| compound | symmetry | system | theory | result |
|---|---|---|---|---|
| Ag1 Co3 Cu2 | Pm, #6 | - | EAM (force field) | incompressibility 131 GPa |
| Mn2 Ni4 Zn3 | C2/m, #12 | - | GGA-PBEsol | lowest Γ-point phonon frequency excluding acoustic modes (imaginary reported as negative) 106.8 1/cm |
| Hf3FeCo2 | P-3m1 | - | PBEsol+DMFT | largest lasting magnetic moment of any d shell in the paramagnetic regime 0.618 μ_B; instantaneous d-shell moment (maximum over sites) 1.718 μ_B |
| La2AuGe | Fm-3m | (110) surface, 5.3 Å film | r2SCAN+SOC | calculated energy gap 0.00 eV |
| Sr4CuNi3Ge2Si2 | Fmm2 | - | MACE-MPA-0 (machine-learned potential) | formation enthalpy -0.43 eV per atom |
| tetragonal VIr | - | W incorporated on the vanadium sublattice, on 1 of 16 sublattice sites | r2SCAN+SOC | density of electronic states g(E) within roughly 0.4 eV on either side of the Fermi level 1.001 states/eV per atom |
| Fe1 Pd1 Rh1 | P4/nmm, #129 | (100) surface plane, 5.4-Å-thick slab | HSE | net spin moment 1.63 Bohr magnetons per atom |
| Sc4As2PSe | P4/mmm | - | AM05 | density of electronic states g(E) within roughly 0.4 eV on either side of the Fermi level 0.259 states/eV per atom |